DFT results

When TiO2 in the rutile structure ((100) epi layer, fully strained to WO2, sp. gr. C2, a, b, c directions of the ideal rutile cell) is calculated with LDA (remark: the same calculation in PBEsol on the r2SCAN+rVV10 structure missed its lab check; one mode may be slightly unstable), the optical dielectric constant along the a axis is 6.70, the ε_∞ (E ∥ b) is 7.20 and the ε_∞ (E ∥ c) is 8.84.

When rutile TiO2 codoped with 2 Ga_Ti and 1 W_Ti per 8 f.u. (zero-stress geometry in C2/m, lowest-energy atomic arrangement found, directions of the perfect rutile cell, taking a ≤ b) is calculated with LDA (remark: the same calculation in PBEsol on the r2SCAN+rVV10 structure missed its lab check; its symmetry isn't settled), the optical dielectric constant along the a axis is 6.41, the ε_∞ (E ∥ b) is 6.41 and the ε_∞ (E ∥ c) is 7.30.

We ran LDA on SrHfO3 crystallized in a perovskite lattice (epitaxial (110) film, in-plane biaxial strain of +2%, orthorhombic Pnma, pseudocubic cell with a ≤ b) (remark: the same calculation in PBEsol on the r2SCAN+rVV10 structure missed its lab check) and found that its optical dielectric constant along the a axis is 4.47, its ε_∞ (E ∥ b) is 4.47 and its ε_∞ (E ∥ c) is 4.45.

We ran PBEsol on r2SCAN+rVV10 geometries on a perovskite SrTiO3 supercell of 8 formula units with 2 Ti replaced by Sc and 1 O removed (lowest-energy configuration found, zero stress, space group P1, pseudocubic axes with a ≤ b ≤ c) (remark: this method missed its lab check) and found that its optical dielectric constant along the a axis is 5.42, its ε_∞ (E ∥ b) is 5.48 and its ε_∞ (E ∥ c) is 5.20.